{"compound": "InGaZnO4 in a low-density amorphous state at 4.75 g/cm³", "system": "O atom (bonded to 1 In, 1 Ga and 2 Zn; 2.68 Å from the defect) at an O vacancy holding one H (charge +1; as H on metal; the missing O was bonded to 1 In, 1 Ga and 2 Zn; nearest metals Zn at 1.7 Å, Zn at 1.9 Å, Ga at 2.2 Å, In at 2.5 Å and Zn at 3.1 Å)", "method": "DFT-r2SCAN", "remark": "such values missed their lab check; a learned potential made the glass", "quadrupole coupling C_Q of ¹⁷O [MHz]": 2.66, "field-gradient asymmetry η": 0.31}
{"compound": "amorphous In-Ga-Zn oxide (In:Ga:Zn = 1:3:2)", "system": "O atom (bonded to 1 In and 2 Ga at 1.85 to 2.14 Å) (the lower in coupling of 2 such), defect-free, quenched sample 7", "method": "LAK on r2SCAN geometries", "remark": "such values missed their lab check; a learned potential made the glass", "quadrupole coupling C_Q of ¹⁷O [MHz]": 3.22}
{"compound": "amorphous indium gallium zinc oxide with an atomic ratio of In:Ga:Zn = 4:2:3", "system": "O atom (bonded to 3 In and 1 Zn; 3.39 Å from the defect) at an O vacancy holding two H (charge +2; as one H on metal and a hydroxyl; the missing O was bonded to 3 In; nearest metals In at 2.0 Å, In at 2.2 Å, In at 2.2 Å, Ga at 3.0 Å and Zn at 3.1 Å)", "method": "DFT-r2SCAN", "remark": "such values missed their lab check; a learned potential made the glass", "quadrupole coupling C_Q of ¹⁷O [MHz]": -2.81, "field-gradient asymmetry η": 0.39}
{"compound": "amorphous In-Ga-Zn oxide (In:Ga:Zn = 5:1:6)", "system": "O atom (bonded to 3 In and 1 Zn; to 2 In and 1 Zn without the defect; 2.98 Å from the defect) at interstitial H (charge +1; as a hydroxyl; nearest metals Zn at 2.5 Å, In at 2.6 Å, In at 2.7 Å, In at 3.1 Å and Ga at 3.2 Å)", "method": "LAK on r2SCAN geometries", "remark": "such values missed their lab check; a learned potential made the glass", "quadrupole coupling C_Q of ¹⁷O [MHz]": -1.89}
{"compound": "amorphous indium gallium zinc oxide with an atomic ratio of In:Ga:Zn = 2:1:1", "system": "O atom (bonded to 2 In, 1 Ga and 1 Zn; 3.22 Å from the defect) at interstitial H (charge -1; as H on metal; nearest metals Zn at 1.7 Å, In at 2.0 Å, Ga at 2.7 Å, In at 3.2 Å and In at 3.3 Å)", "method": "LAK on r2SCAN geometries", "remark": "such values missed their lab check; a learned potential made the glass; usually not the lowest form at this charge", "quadrupole coupling C_Q of ¹⁷O [MHz]": -3.71}
{"compound": "amorphous In-Zn oxide (In:Zn = 1:3)", "system": "O atom (bonded to 4 Zn; 2.71 Å from the defect) at an O vacancy (charge 0; the missing O was bonded to 2 In and 2 Zn; nearest metals Zn at 1.5 Å, In at 1.9 Å, In at 2.4 Å, Zn at 2.6 Å and Zn at 3.0 Å)", "method": "DFT-r2SCAN", "remark": "such values missed their lab check; a learned potential made the glass; it may ionize in a larger cell; includes a lasting rearrangement of the glass", "quadrupole coupling C_Q of ¹⁷O [MHz]": -2.76, "field-gradient asymmetry η": 0.24}
{"compound": "amorphous indium gallium zinc oxide with an atomic ratio of In:Ga:Zn = 2:3:1", "system": "O atom (bonded to 1 In and 2 Ga at 1.82 to 2.20 Å), defect-free, quenched sample 1", "method": "DFT-r2SCAN", "remark": "such values missed their lab check; a learned potential made the glass", "quadrupole coupling C_Q of ¹⁷O [MHz]": 4.68, "field-gradient asymmetry η": 0.73}
{"compound": "a-InZnO (In:Zn = 5:1)", "system": "O atom (bonded to 3 In; to 4 In without the defect; 2.99 Å from the defect) at interstitial H (charge +1; as a hydroxyl; nearest metals In at 2.5 Å, In at 2.7 Å, In at 2.8 Å, In at 2.8 Å and In at 2.9 Å)", "method": "LAK on r2SCAN geometries", "remark": "such values missed their lab check; a learned potential made the glass; the sign means little, as η is near 1", "quadrupole coupling C_Q of ¹⁷O [MHz]": 2.03}
{"compound": "amorphous indium gallium zinc oxide with an atomic ratio of In:Ga:Zn = 1:4:1", "system": "O atom (bonded to 3 Ga; 3.79 Å from the defect) (the 3rd highest in coupling of 3 such) at interstitial H (charge -1; as a hydroxyl; nearest metals Ga at 2.4 Å, In at 2.4 Å, Ga at 2.6 Å, Ga at 2.7 Å and Ga at 3.3 Å)", "method": "HSE06 on r2SCAN geometries", "remark": "such values missed their lab check; a learned potential made the glass; metals trap two of the electrons, and in HSE06 such forms are almost never as stable as charge +1; includes a lasting rearrangement of the glass", "quadrupole coupling C_Q of ¹⁷O [MHz]": 3.85}
{"compound": "amorphous Ga2O3", "system": "O atom (bonded to 2 Ga; 3.90 Å from the defect) at an O vacancy holding one H (charge -1; as H on metal; the missing O was bonded to 3 Ga; nearest metals Ga at 1.7 Å, Ga at 1.8 Å, Ga at 2.5 Å, Ga at 3.0 Å and Ga at 3.7 Å)", "method": "LAK on r2SCAN geometries", "remark": "such values missed their lab check; a learned potential made the glass; metals trap two of the electrons, and in HSE06 such forms are almost never as stable as charge +1; the sign means little, as η is near 1", "quadrupole coupling C_Q of ¹⁷O [MHz]": -4.73}
{"compound": "amorphous Ga-Zn oxide (Ga:Zn = 1:1)", "system": "O atom (bonded to 2 Ga and 1 Zn at 1.81 to 2.16 Å), defect-free, quenched sample 1", "method": "DFT-r2SCAN", "remark": "such values missed their lab check; a learned potential made the glass", "quadrupole coupling C_Q of ¹⁷O [MHz]": 4.68, "field-gradient asymmetry η": 0.61}
{"compound": "a-InGaO (In:Ga = 1:5)", "system": "O atom (bonded to 3 Ga; 3.63 Å from the defect) at interstitial H (charge -1; as a hydroxyl; nearest metals Ga at 2.6 Å, Ga at 2.6 Å, Ga at 2.7 Å, Ga at 2.8 Å and Ga at 2.8 Å)", "method": "LAK on r2SCAN geometries", "remark": "such values missed their lab check; a learned potential made the glass; metals trap two of the electrons, and in HSE06 such forms are almost never as stable as charge +1; includes a lasting rearrangement of the glass", "quadrupole coupling C_Q of ¹⁷O [MHz]": 5.13}